Simulation summary

Task: estimate the DFT-r2SCAN result for Mg2ZnO3 [Cc].
Answer: powder SHG coefficient 1.68 pm/V, max. d_SHG (all polarizations parallel) 2.46 pm/V and Miller δ 0.155 pm/V

Q: What does DFT-r2SCAN give for AgCu2TaS4 [P-42m]?
A: The powder SHG coefficient is 3.50 pm/V, the max. d_SHG (all polarizations parallel) is 4.78 pm/V and the Miller δ is 0.044 pm/V.

Q: What does DFT-r2SCAN give for HfTa(PO4)3 [R3c]?
A: The powder SHG coefficient is 0.79 pm/V, the max. d_SHG (all polarizations parallel) is 1.32 pm/V and the Miller δ is 0.111 pm/V.

Task: estimate the DFT-r2SCAN result for Sr2MgWN4 [Pmmn].
Answer: powder SHG coefficient 0.00 pm/V and max. d_SHG (all polarizations parallel) 0.00 pm/V

Q: What does DFT-r2SCAN give for cation-ordered orthorhombic zinc titanium nitride?
A: The powder SHG coefficient is 24.9 pm/V, the max. d_SHG (all polarizations parallel) is 43.0 pm/V and the Miller δ is 0.102 pm/V.

Task: estimate the DFT-r2SCAN result for RbCu2VS4 [Ama2].
Answer: powder SHG coefficient 7.86 pm/V, max. d_SHG (all polarizations parallel) 12.8 pm/V and Miller δ 0.092 pm/V

Q: What does DFT-r2SCAN give for tripotassium tetracyanocuprate [R3c]?
A: The powder SHG coefficient is 1.20 pm/V, the max. d_SHG (all polarizations parallel) is 1.45 pm/V and the Miller δ is 0.364 pm/V.

Q: What does DFT-r2SCAN give for Ba2Sr3CaMg2Si4O16 [Pm]?
A: The powder SHG coefficient is 0.08 pm/V, the max. d_SHG (all polarizations parallel) is 0.12 pm/V and the Miller δ is 0.008 pm/V.

Q: What does DFT-r2SCAN give for Mg2InVN4 [Pmn21]?
A: The powder SHG coefficient is 8.68 pm/V, the max. d_SHG (all polarizations parallel) is 13.0 pm/V and the Miller δ is 0.078 pm/V.

Task: estimate the DFT-r2SCAN result for β-silver gallate.
Answer: powder SHG coefficient 47.6 pm/V, max. d_SHG (all polarizations parallel) 116 pm/V and Miller δ 0.887 pm/V

Q: What does DFT-r2SCAN give for Sr2MgSbAs [Cmc21]?
A: The powder SHG coefficient is 4.63 pm/V, the max. d_SHG (all polarizations parallel) is 8.03 pm/V and the Miller δ is 0.014 pm/V.

Q: What does DFT-r2SCAN give for CaYAl3O7 [Cmm2]?
A: The powder SHG coefficient is 0.24 pm/V, the max. d_SHG (all polarizations parallel) is 0.35 pm/V and the Miller δ is 0.026 pm/V.